DFT results

Within Boltzmann equation in the hybrid HSE06, with Nb's mass set to 180.9, NbBO4 (space group I41/amd) (temperature: 300, mass of: Nb, mass: 180.9) is found to have a wave-like tunneling fraction of κ_L at 300 K from the HSE06 Boltzmann transport equation with one element's atomic mass altered of 1.04 %, a HSE06-BTE ratio of four-phonon to total scattering for heat-conducting modes at T = 300 K, with the mass of one atomic species altered of 2.5 %, a phonon mean free path at 50% cumulative lattice thermal conductivity at 300 K (BTE, HSE06, one element's mass changed) of 145.9 nm, a HSE06 phonon BTE thermal conductivity in the a direction at 300 K with a modified mass for one atomic species of 34.83 W/m·K, a HSE06 phonon thermal conductivity in the b direction at 300 K from Boltzmann transport theory with one element's mass artificially altered of 34.83 W/m·K and a HSE06 phonon thermal conductivity in the c direction at 300 K from the Boltzmann transport equation with the mass of one atomic species changed of 45.68 W/m·K.